With r²SCAN+rVV10, we obtain for non-crystalline Te-As-S-Ge (30 at.% As, 16 at.% S and 11 at.% Ge, balance Te) (remark: a learned potential made the glass) a phonon heat capacity Cv(500 K) in the harmonic approximation of 0.270 J g⁻¹ K⁻¹ and a phonon heat capacity Cv(600 K) in the harmonic approximation of 0.272 J g⁻¹ K⁻¹.
With r²SCAN+rVV10, we obtain for non-crystalline Se-Ga-Ge-Te (30 at.% Ga, 25 at.% Ge and 12 at.% Te, balance Se) (remark: a learned potential made the glass; its conductivities tend to be high) a k_min(300 K) in the Cahill-Pohl model of 0.43 W/mK, a Cahill–Pohl κ_min in the high-temperature limit of 0.44 W/mK, a longitudinal sound speed cL of 3.29 km s⁻¹ and a transverse sound velocity of 1.88 km s⁻¹.
Calculations on amorphous Ge46Si15Se34Te5 with r²SCAN+rVV10 (remark: a learned potential made the glass; this method failed its lab check; its conductivities tend to be low) yield a κAF at 600 K of 0.217 W/mK.
With r²SCAN+rVV10, we obtain for non-crystalline Si24.8Mg19.5O29N26.7 (remark: a learned potential made the glass) a high-frequency dielectric constant of 3.24 and a static dielectric constant κ of 9.13.
Calculations on Ba on the Si site (BaSi) in non-crystalline SiN1.333 (mean over sites) with HSE06 hybrid DFT (remark: this method missed its lab check in oxides; a learned potential made the glass) yield a vertical CTL (-1 → -2) vs. VBM of 2.85 eV and an E_CBM − ε_vert(-1→-2) of 1.36 eV.
With r²SCAN+rVV10, we obtain for non-crystalline silicon strontium barium oxide (Si0.58Sr0.35Ba0.07O1.58) (remark: a learned potential made the glass; this method failed its lab check; its conductivities tend to be low) a κAF(300 K) of 0.560 W/mK and a thermal diffusivity α at room temperature of 0.303 mm²/s.
With r2SCAN meta-GGA, we obtain for a-Ni-Si-W (27 at.% Si and 5 at.% W, balance Ni) (remark: a learned potential made the glass; some cells are partly ordered; this method failed its lab check) a κe + κL at 100 K of 2.30 W/mK, a κe + κL at 150 K of 3.30 W/mK, a κe + κL at 200 K of 4.23 W/mK, a κe + κL at 250 K of 5.14 W/mK, a κe + κL at 400 K of 7.84 W/mK and a κe + κL at 500 K of 9.65 W/mK.
Calculations on non-crystalline IGZO (Ga:In:Zn = 45:45:10) with r²SCAN+rVV10 (remark: a learned potential made the glass) yield a mean Born effective charge of gallium of 2.98 e, a mean Born effective charge of indium of 3.26 e, a mean Born effective charge of oxygen of -2.08 e and a mean Born effective charge of zinc of 2.15 e.
With r²SCAN+rVV10, we obtain for non-crystalline hafnium magnesium aluminum oxide (Hf0.74Mg0.19Al0.07O1.775) (remark: a learned potential made the glass) a volumetric mass density of 8.41 g/cm3.
Calculations on a-(ZnO)0.404(GeO2)0.319(WO3)0.213(Ga2O3)0.064 with r²SCAN+rVV10 (remark: a learned potential made the glass) yield a phonon heat capacity Cv(100 K) in the harmonic approximation of 0.197 J g⁻¹ K⁻¹, a phonon heat capacity Cv(150 K) in the harmonic approximation of 0.279 J g⁻¹ K⁻¹, a phonon heat capacity Cv(200 K) in the harmonic approximation of 0.341 J g⁻¹ K⁻¹, a phonon heat capacity Cv(250 K) in the harmonic approximation of 0.388 J g⁻¹ K⁻¹, a phonon heat capacity Cv(300 K) in the harmonic approximation of 0.424 J g⁻¹ K⁻¹ and a phonon heat capacity Cv(400 K) in the harmonic approximation of 0.473 J g⁻¹ K⁻¹.
With HSE06 hybrid DFT, we obtain for Al on the La site (AlLa) in non-crystalline La2Si2O7 (mean over sites) (remark: this method failed its lab check; a learned potential made the glass) a (+/0) CTL above the VBM of 0.95 eV and a (+/0) CTL below the CBM of 4.88 eV.
Calculations on amorphous Si oxynitride with 77% N with r²SCAN+rVV10 (remark: a learned potential made the glass) yield a mean Born effective charge of nitrogen of -2.35 e, a mean Born effective charge of oxygen of -2.01 e and a mean Born effective charge of silicon of 3.28 e.
Calculations on non-crystalline lanthanum niobium zirconium hafnium oxide (La0.5Nb0.24Zr0.21Hf0.05O1.87) with r²SCAN+rVV10 (remark: a learned potential made the glass) yield a k_min(300 K) in the Cahill-Pohl model of 0.81 W/mK, a Cahill–Pohl κ_min in the high-temperature limit of 0.88 W/mK, a longitudinal sound speed cL of 4.77 km s⁻¹ and a transverse sound velocity of 2.37 km s⁻¹.
With r²SCAN+rVV10, we obtain for non-crystalline (La0.61Y0.39)2O3 (remark: a learned potential made the glass) a mean Born effective charge of lanthanum of 4.02 e, a mean Born effective charge of oxygen of -2.59 e and a mean Born effective charge of yttrium of 3.67 e.
With r²SCAN+rVV10, we obtain for non-crystalline silicon yttrium oxide (Si0.63Y0.37O1.815) (remark: a learned potential made the glass) a phonon heat capacity Cv(100 K) in the harmonic approximation of 0.228 J g⁻¹ K⁻¹, a phonon heat capacity Cv(150 K) in the harmonic approximation of 0.348 J g⁻¹ K⁻¹, a phonon heat capacity Cv(200 K) in the harmonic approximation of 0.443 J g⁻¹ K⁻¹, a phonon heat capacity Cv(250 K) in the harmonic approximation of 0.519 J g⁻¹ K⁻¹, a phonon heat capacity Cv(300 K) in the harmonic approximation of 0.580 J g⁻¹ K⁻¹ and a phonon heat capacity Cv(400 K) in the harmonic approximation of 0.669 J g⁻¹ K⁻¹.
With r²SCAN+rVV10, we obtain for non-crystalline hafnium titanium strontium oxide (Hf0.75Ti0.16Sr0.09O1.91) (remark: a learned potential made the glass) a volumetric mass density of 8.17 g/cm3.
Calculations on Se on the O site (SeO) in non-crystalline La2O3 with HSE06 hybrid DFT (remark: this method failed its lab check; a learned potential made the glass) yield a standard deviation of the (+2/+1) charge transition level above the VBM across sites of 0.12 eV, a standard deviation of the (+1/0) charge transition level above the VBM across sites of 0.08 eV and a standard deviation of the (+2/0) charge transition level above the VBM across sites of 0.10 eV.
Calculations on amorphous Ti69Nb20Si6La5 oxide with r²SCAN+rVV10 (remark: a learned potential made the glass) yield a phonon heat capacity Cv(100 K) in the harmonic approximation of 0.223 J g⁻¹ K⁻¹, a phonon heat capacity Cv(150 K) in the harmonic approximation of 0.353 J g⁻¹ K⁻¹, a phonon heat capacity Cv(200 K) in the harmonic approximation of 0.457 J g⁻¹ K⁻¹, a phonon heat capacity Cv(250 K) in the harmonic approximation of 0.535 J g⁻¹ K⁻¹, a phonon heat capacity Cv(300 K) in the harmonic approximation of 0.594 J g⁻¹ K⁻¹ and a phonon heat capacity Cv(400 K) in the harmonic approximation of 0.671 J g⁻¹ K⁻¹.
Calculations on non-crystalline (Al0.52Y0.48)2O3 with r2SCAN meta-GGA (remark: a learned potential made the glass) yield a dielectric constant κ (static) of 13.375.
With r²SCAN+rVV10, we obtain for non-crystalline Te-Sb-Ge (18 at.% Sb and 17 at.% Ge, balance Te) (remark: a learned potential made the glass) a phonon heat capacity Cv(100 K) in the harmonic approximation of 0.176 J g⁻¹ K⁻¹, a phonon heat capacity Cv(150 K) in the harmonic approximation of 0.194 J g⁻¹ K⁻¹, a phonon heat capacity Cv(200 K) in the harmonic approximation of 0.202 J g⁻¹ K⁻¹, a phonon heat capacity Cv(250 K) in the harmonic approximation of 0.205 J g⁻¹ K⁻¹, a phonon heat capacity Cv(300 K) in the harmonic approximation of 0.208 J g⁻¹ K⁻¹ and a phonon heat capacity Cv(400 K) in the harmonic approximation of 0.210 J g⁻¹ K⁻¹.
With r2SCAN meta-GGA, we obtain for amorphous Co74Fe11Y10B5 (remark: a learned potential made the glass) a phonon heat capacity Cv(500 K) in the harmonic approximation of 0.408 J g⁻¹ K⁻¹ and a phonon heat capacity Cv(600 K) in the harmonic approximation of 0.412 J g⁻¹ K⁻¹.
Calculations on amorphous Al55La23Mg22 oxynitride with 7% N with r²SCAN+rVV10 (remark: a learned potential made the glass) yield a volumetric mass density of 4.07 g/cm3.
With r²SCAN+rVV10, we obtain for non-crystalline Se-Ge-Ga (23 at.% Ge and 17 at.% Ga, balance Se) (remark: a learned potential made the glass; this method failed its lab check; its conductivities tend to be low) a κAF at 600 K of 0.203 W/mK.
With r²SCAN+rVV10, we obtain for non-crystalline Si0.741C0.123N0.136:H (19 at.% H, ρ = 2.290 g/cm³) (remark: a learned potential made the glass; the alloy has partly unmixed) a pressure P of 0.3 GPa.
With r²SCAN+rVV10, we obtain for non-crystalline silicon aluminum phosphorus oxide (Si0.49Al0.32P0.19O1.935) (remark: a learned potential made the glass; this method failed its lab check; its conductivities tend to be low) a κAF(300 K) of 0.885 W/mK and a thermal diffusivity α at room temperature of 0.502 mm²/s.
Calculations on non-crystalline Al40.7Ba5O31N23.4 with r²SCAN+rVV10 (remark: a learned potential made the glass) yield a high-frequency dielectric constant of 3.55 and a static dielectric constant κ of 10.2.
Calculations on non-crystalline indium hafnium tin oxide (In0.62Hf0.3Sn0.08O1.69) with r²SCAN+rVV10 (remark: a learned potential made the glass) yield a volumetric mass density of 7.60 g/cm3.
With r²SCAN+rVV10, we obtain for non-crystalline Zr18.1Hf10.8La7.2O54.3N9.6 (remark: a learned potential made the glass) a high-frequency dielectric constant of 4.97 and a static dielectric constant κ of 23.8.
With r²SCAN+rVV10, we obtain for non-crystalline Ge-Te-Si-As (31 at.% Te, 17 at.% Si and 16 at.% As, balance Ge) (remark: a learned potential made the glass; this method failed its lab check; its conductivities tend to be low) a κAF at 100 K of 0.159 W/mK, a κAF at 150 K of 0.170 W/mK, a κAF at 200 K of 0.174 W/mK, a κAF at 250 K of 0.176 W/mK, a κAF at 400 K of 0.178 W/mK and a κAF at 500 K of 0.179 W/mK.
Calculations on non-crystalline titanium germanium tantalum oxide (Ti0.38Ge0.33Ta0.29O2.145) with r²SCAN+rVV10 (remark: a learned potential made the glass; this method failed its lab check; its conductivities tend to be low) yield a κAF at 600 K of 0.856 W/mK.
With r²SCAN with HSE06's shift, we obtain for non-crystalline Se-Ge-As-S (28 at.% Ge, 10 at.% As and 9 at.% S, balance Se) (remark: a learned potential made the glass) a refractive index (1550 nm) of 2.587.
With HSE06 hybrid DFT, we obtain for interstitial Ag (Ag_i) in non-crystalline Al2MgO4 (remark: this method missed its lab check; a learned potential made the glass; only 2 of 6 sites gave a value) a std. dev. over sites, vertical level vs. VBM, +2 → +3 of 0.12 eV.